Formula, Symmetry, Case, Theory, Remark, Result
LaAlO3 (amorphous), -, "reaction La-O + H2 → La-H + H-O of one molecule with one La-O bond, at one 2.5 Å bond picked as typical, with the attacked La bonded to 8 O, and the leaving O to 1 Al and 3 La at angles of 92°, 98° and 104° to the bond", transition-state theory on r2SCAN+rVV10, "not checked against measurements; a learned potential made the glass; other bonds change too; may be several orders of magnitude too high; the search is unsure in glasses with a metal; includes the molecule's move from another atom, where it may react more easily; leaves out any barrier to the bond's final parting; no tunnelling or back reaction", "log10 of the reaction rate constant k in s⁻¹ at 25 °C, starting from the molecular precursor state beside the bond -0.2"
amorphous In-Ga-O with In:Ga = 3:1, -, metal with a share of the trapped electrons at an O vacancy holding one H (charge -1; with two electrons trapped on metals), DFT (r2SCAN), such values missed their lab check; a learned potential made the glass; most sites may ionize in a larger cell; some sites aren't minima in HSE06; some sites include a lasting rearrangement of the glass; most sites are probably less stable than at charge +1, "⁷¹Ga QCC magnitude (C_Q), avg. of 8 sites where the metal is Ga 23.6 MHz; minimum absolute ⁷¹Ga quadrupolar coupling constant C_Q among 8 sites where that atom is Ga 14.0 MHz; max abs(C_Q) of ⁷¹Ga for 8 sites with Ga as that atom 35.8 MHz; ⁷¹Ga NMR C_Q magnitude spread (1σ, 8 sites where that atom is Ga) 7.5 MHz"
ordered In0.25Al0.75P, P-43m, "Au on the Al site, an ordered alloy", r2SCAN with HSE06 band edges, "spin-orbit coupling matters here, and is left out; less sure for a partly filled d or f shell; the host's gap may be too narrow", (+1/0) charge transition level above the VBM 0.43 eV; (+1/0) charge transition level below the CBM 1.98 eV; (0/-1) charge transition level above the VBM 1.03 eV; (0/-1) charge transition level below the CBM 1.37 eV; (-1/-2) charge transition level above the VBM 1.54 eV; (-1/-2) charge transition level below the CBM 0.87 eV
amorphous InGaZnO_x (In/Ga/Zn molar ratio 3/1/1), -, "Ga atom (bonded to 5 O; to 4 O without the defect; 2.40 Å from the defect) at interstitial H (charge -1; as a hydroxyl; nearest metals Ga at 2.4 Å, Ga at 2.4 Å, In at 3.0 Å, In at 3.0 Å and Zn at 3.3 Å)", HSE06 on r2SCAN geometries, "such values missed their lab check; a learned potential made the glass; metals trap two of the electrons, and in HSE06 such forms are almost never as stable as charge +1; includes a lasting rearrangement of the glass", ⁷¹Ga quadrupolar coupling constant C_Q 8.1 MHz
NaCl-type Al0.75Sc0.25N with silicon substituting for 8.33% of the cations and carbon for 8.33% of the anions, -, "stress-free, one quasi-random Al32Sc12Si4C4N44 cell", r2SCAN+rVV10, -, mean net Bader charge of Al 2.52 e; mean net Bader charge of Sc 1.89 e; mean net Bader charge of Si 2.98 e; mean net Bader charge of N -2.35 e; mean net Bader charge of C -2.93 e
amorphous In-Zn-O with In:Zn = 1:5, -, "O atom (bonded to 2 In and 1 Zn; to 2 In and 2 Zn without the defect; 2.51 Å from the defect) at an O vacancy holding two H (charge +2; as one H on metal and a hydroxyl; the missing O was bonded to 2 In and 2 Zn; nearest metals Zn at 1.8 Å, In at 2.4 Å, In at 2.4 Å, Zn at 2.8 Å and Zn at 3.6 Å)", DFT (r2SCAN), such values missed their lab check; a learned potential made the glass, ¹⁷O QCC (C_Q) 5.45 MHz; η (EFG) 0.39
interstitial O near the Si(001)/HfSiO4 interface, -, "0.5 Å into the Si from interface 2, the lower (001) face of Si against HfSiO4, bonded to 3 Si at charge +2, bonded to 2 Si at charge -2", HISS, one site in one model; its rebonding leaves an atom further out short of a bond; the same calculation in HSE06 missed its lab check, "Hubbard U of the defect level, U_eff, with q = -1 as the middle charge state -3.11 eV"
RhAl, Pm-3m, "Ni on the Al site, rich limits set by the pure elements or spontaneous vacancies, ignoring other compounds", PBEsol on r2SCAN geometries, not checked against measurements, dissolution energy of Ni from bulk Ni (Rh-rich) -0.47 eV; dissolution energy of Ni from bulk Ni (Al-rich) 1.47 eV
amorphous In-Ga-Zn oxide (In:Ga:Zn = 1:3:2), -, "O atom (bonded to 1 In and 2 Ga; 2.90 Å from the defect) at an O vacancy (charge 0; the missing O was bonded to 1 In and 2 Zn; nearest metals Zn at 1.8 Å, In at 1.8 Å, Zn at 1.8 Å, In at 3.4 Å and In at 3.4 Å)", DFT (r2SCAN), such values missed their lab check; a learned potential made the glass, ¹⁷O QCC (C_Q) 3.73 MHz; η (EFG) 0.78
an O vacancy with added 2 F near the interface of amorphous HfO2 on amorphous InGaZnO4, -, 5.7 Å into the amorphous HfO2 from interface 1, TASK, one site in one model; the glass itself may hold the carrier; includes a wider rearrangement of the stack; involves a charge at which the stack's own anions bond to each other; the same calculation in HSE06 missed its lab check, "E(+2/0) − E_V, with E_V of amorphous InGaZnO4 0.31 eV"
amorphous InGaZnO_x (In/Ga/Zn molar ratio 2/1/3), -, "Zn atom (bonded to 4 O and 1 H; to 4 O without the defect; 2.09 Å from the defect) at an O vacancy holding one H (charge -1; as H on metal; the missing O was bonded to 1 In and 2 Zn; nearest metals Zn at 1.2 Å, In at 1.8 Å, Zn at 2.0 Å, Zn at 3.2 Å and Zn at 3.3 Å)", DFT (r2SCAN), "not checked against measurements; a learned potential made the glass; it may ionize in a larger cell; metals trap two of the electrons, and in HSE06 such forms are almost never as stable as charge +1; without the cell's charged background, about 0.2 eV higher per unit of positive charge; with the core hole its sign may differ", initial-state ΔBE(Zn 1s) vs. the Zn mean in the defect-free film -0.34 eV; defect-induced initial-state shift in the Zn 1s binding energy of the same atom -0.23 eV
Al-terminated NiAl(100) surface with one Al atom at 2.9 Å depth replaced by Ti, -, -, BEEF-vdW on rescaled rev-vdW-DF2 geometries, the same calculation in rev-vdW-DF2 missed its lab check on pure metals; the clean slab may be magnetic, energy to replace one aluminum atom with titanium using the elemental solids as reservoirs 0.40 eV
decomposition of surface-bound SiCl2OH to surface-bound SiCl2 and OH on silicon-terminated Mo5Si3(110), -, -, rev-vdW-DF2, this method missed its lab check, transition-state energy relative to the adsorbed reactant 0.56 eV
H interstitial in amorphous In-Hf-Zn-O (In:Hf:Zn = 3:1:2), -, "145-atom sample no. 2, Fermi level at the conduction band minimum, against ½H2", DFT (r2SCAN), "a learned potential made the glass; the activation energy is too high, to judge by measurements on In-Ga-Zn oxides", "combined formation (lowest) and long-range migration energy, E_f + E_b, in the +1 charge state 0.29 eV"
CH3 adsorbed on Al-terminated Al3Ti(110) precovered with 3.6 CH3CH(CH3)O per nm², -, 1.4 nm² cell, RPBE//rev-vdW-DF2, the same calculation in rev-vdW-DF2 missed its lab check on clean surfaces, E_ads (negative if bound) -1.23 eV; coverage-induced change in adsorption energy from the clean surface (positive if weaker) 0.38 eV
hydroxylated α-quartz SiO2(10-10) with 7.6 vicinal silanol groups per nm², -, "B atom (bonded to 3 Cl, and to O of the surface) of intact adsorbed BCl3, coverage 0.76 per nm²", r2SCAN ΔSCF on r2SCAN+rVV10 geometries, "its lab check passed, but had no case like this", binding energy E_b of the boron 1s level with respect to the vacuum level of the surface without adsorbates (calibrated to one measured line) 198.99 eV
amorphous In-Ga oxide (In:Ga = 2:1), -, "O atom (bonded to 4 In; 3.28 Å from the defect) at an O vacancy with one H 4.3 Å away (charge -1; as H on metal; the missing O was bonded to 2 In and 1 Ga; the metals nearest to the vacant site are In at 1.8 Å, In at 2.0 Å, In at 2.2 Å, In at 2.3 Å and In at 3.8 Å)", DFT (r2SCAN), "not checked against measurements; a learned potential made the glass; it may ionize in a larger cell; metals trap two of the electrons, and in HSE06 such forms are almost never as stable as charge +1; without the cell's charged background, about 0.2 eV higher per unit of positive charge; with the core hole its sign may differ", initial-state ΔBE(O 1s) vs. the O mean in the defect-free film 0.49 eV; defect-induced initial-state shift in the O 1s binding energy of the same atom 0.03 eV
Ru(0001) with a (2×2) O adlayer at quarter-monolayer coverage in hcp hollows, -, "band of the Ru-C stretch of CH3 bonded to Ru (one mode per cell) at the reacting site after the step InMe3 → InMe2* + Me*, 1.0 nm² cell", DFT (PBEsol), such values missed their lab check in r2SCAN+rVV10; another conformer than in r2SCAN+rVV10; the product may have lower forms, harmonic vibrational wavenumber ν̃ 471 cm⁻¹
gaseous InCl(OH2), -, name: aquachloroindium, G0W0@ωB97X-D3(BJ)//ωB97X-D3(BJ), not checked against measurements, "binding energy of occupied level 2, counted from the highest, with levels of like energy grouped 10.7 eV; binding energy of occupied level 3, counted from the highest, with levels of like energy grouped 12.3 eV; binding energy of occupied level 4, counted from the highest, with levels of like energy grouped 13.6 eV; binding energy of occupied level 5, counted from the highest, with levels of like energy grouped 15.4 eV; binding energy of occupied level 6, counted from the highest, with levels of like energy grouped 19.4 eV; binding energy of occupied level 7, counted from the highest, with levels of like energy grouped 23.3 eV"
amorphous InGaZnO_x (In/Ga/Zn molar ratio 5/1/6), -, "Zn atom (bonded to 3 O and 1 H; to 4 O without the defect; 1.72 Å from the defect) at an O vacancy with one H 3.2 Å away (charge -1; as H on metal; the missing O was bonded to 1 In, 1 Ga and 1 Zn; the metals nearest to the vacant site are In at 1.7 Å, In at 2.0 Å, In at 2.3 Å, Zn at 2.3 Å and Zn at 3.7 Å)", HSE06 on r2SCAN geometries, "such values missed their lab check; a learned potential made the glass; the structure isn't a minimum in HSE06; metals trap two of the electrons, and in HSE06 such forms are almost never as stable as charge +1", ⁶⁷Zn quadrupole coupling C_Q (eQV_zz/h) 34.0 MHz
"β-Si3N4(10-10) (4.5 NH2 nm⁻², 4.5 NH nm⁻²) covered with 3.0 nm⁻² of adsorbed HF", -, 1.32 nm² cell, r2SCAN+rVV10, -, "valence band edge of the top half of the slab, referenced to the vacuum level -4.60 eV; conduction band edge of the slab's upper half on the absolute (vacuum) scale -0.61 eV"
Ta3N5 (amorphous), -, "one N2 molecule, at one cell's lowest site, centred 2.24 Å from the nearest atom of the undisturbed glass, closest contact N to Ta 2.20 Å, at rest", r2SCAN+rVV10, "a learned potential made the glass; bonds of the glass change; for the intact gas, which may also react with the glass", highest harmonic frequency from the guest-only partial Hessian 2350 cm⁻¹; rigid-host harmonic frequency ω of guest mode 2 (in descending order of frequency) 410 cm⁻¹; harmonic wavenumber ν̃ of the 3rd highest guest mode in a rigid glass matrix 390 cm⁻¹; rigid-host harmonic frequency ω of guest mode 4 (in descending order of frequency) 320 cm⁻¹; rigid-host harmonic frequency ω of guest mode 5 (in descending order of frequency) 230 cm⁻¹; rigid-host harmonic frequency ω of guest mode 6 (in descending order of frequency) 160 cm⁻¹
CoSi, P213, "free-standing 0.76 nm thick (111) film, 12 atomic layers, unlike faces with the top one Co-terminated and cut 0.71 Å above the next Si layer, with 3 H atoms/nm² adsorbed in an ordered layer on the top face", DFT (r2SCAN), "magnetic here, unlike the bulk, perhaps spuriously", vertical distance of hydrogen above the slab's uppermost atom -0.50 angstrom; shortest H–Co adsorbate–substrate distance 1.71 angstrom
"bare tetragonal SrTiO3(001), TiO2-ended", -, "ordered monolayer of the phosphonic acid C18H39O3P (R-PO(OH)2 → RPO3H* + H*, R = octadecyl, H* on a surface anion)", optB88-vdW on rev-vdW-DF2 geometries, "not checked against measurements; a small difference, which magnifies errors", energy change per molecule added on taking the packing density from 2.20 to 3.30 per nm² (negative if energy is released) -6.1 eV; energy change per molecule added on taking the packing density from 3.30 to 4.95 per nm² (negative if energy is released) -3.2 eV